Calculated properties

formula; space group; system; theory; remark; result
amorphous In-Zn-O with In:Zn = 1:5; -; O atom (bonded to 4 Zn at 1.93 to 2.10 Å), defect-free, melt-quenched sample 6; r2SCAN; "such values missed their lab check; a learned potential made the glass"; "¹⁷O quadrupole coupling constant (C_Q) -2.52 MHz; ηQ 0.75"
bare Ge(100), with buckled dimers (p(2×2)); -; "C atom (bonded to H, 2 C and Hf; one of 5 alike) of intact adsorbed HfCp(NMe2)3, coverage 0.78 per nm²"; r2SCAN on r2SCAN+rVV10 geometries; partly dissociated, with a bond stretched by over 18%; "ground-state q_Bader(C) -0.17 e; range of initial-state C 1s core-level shifts among like atoms (max − min) 0.10 eV"
baddeleyite-type HfO₂; -; Si–Ti defect pair (Si_Hf–Ti_Hf), charge -1, spin 1/2, about C1 symmetry, nucleus: O with 1 Ti at 2.01 Å and 2 Hf at 2.06 to 2.10 Å, 2.01 Å from the atom with the most spin; r2SCAN on HSE06 geometries; in a test radical the isotropic part was over 25% off the all-electron value; "isotropic part of the ¹⁷O hyperfine tensor 2.85 MHz; A_dip(¹⁷O) (A∥ = A_iso + 2A_dip) -2.20 MHz"
RuSi; Pm-3m; under a constant hydrostatic pressure of 8 GPa, in tension along [111], other stresses relaxed, stress and strain counted from the hydrostatic state; RPBE; -; "tensile stress (true) at 1% extension 2.11 GPa; tensile stress (true) at 2.5% extension 5.32 GPa; tensile stress (true) at 5% extension 10.0 GPa; tensile stress (true) at 7.5% extension 13.9 GPa"
Si; Fd3̄m, No. 227; As_i at the 90° Shockley partial, Burgers vector 1/6⟨112⟩, line along ⟨110⟩, glide plane (111), core structure: glide set, with the double-period reconstruction, one defect per 15.4 Å of line; r2SCAN; -; "nearest-neighbour distance of As in the bulk, charge state 0 2.26 Å; Löwdin charge of As in the bulk, charge state 0 -0.04 e; Hirshfeld magnetic moment of As in the bulk in charge state 0 0.35 Bohr magnetons; bulk defect relaxation volume (q = 0) 19.9 Å³"
amorphous In-Ga-O with In:Ga = 2:1; -; "Ga atom (bonded to 5 O; 3.66 Å from the defect) at an O vacancy (charge 0; the missing O was bonded to 2 In and 1 Ga; nearest metals Ga at 1.6 Å, In at 1.9 Å, In at 2.6 Å, Ga at 3.1 Å and In at 3.6 Å)"; r2SCAN; "such values missed their lab check; a learned potential made the glass"; "⁷¹Ga QCC (C_Q) -8.3 MHz; ηQ 0.81"
amorphous In-Ga-O with In:Ga = 1:1; -; "Ga atom (bonded to 4 O; 3.26 Å from the defect) at interstitial H (charge -1; as a hydroxyl; nearest metals Ga at 2.4 Å, In at 2.5 Å, In at 2.6 Å, Ga at 3.1 Å and In at 3.2 Å)"; LAK on r2SCAN geometries; "such values missed their lab check; a learned potential made the glass; metals trap two of the electrons, and in HSE06 such forms are almost never as stable as charge +1; includes a lasting rearrangement of the glass"; ⁷¹Ga QCC (C_Q) -18.3 MHz
a-Ga₂O₃; -; "O atom (bonded to 3 Ga; 1.98 Å from the defect) at interstitial H (charge -1; as a hydroxyl; nearest metals Ga at 2.3 Å, Ga at 2.5 Å, Ga at 2.7 Å, Ga at 2.8 Å and Ga at 3.0 Å)"; r2SCAN; "not checked against measurements; a learned potential made the glass; metals trap two of the electrons; includes a lasting rearrangement of the glass; without the cell's charged background, about 0.2 eV higher per unit of positive charge; with the core hole its sign may differ"; "initial-state O 1s binding energy relative to the average for oxygen in the defect-free film -0.42 eV; initial-state O 1s core-level shift (CLS) from the same atom's binding energy in the pristine structure 0.20 eV"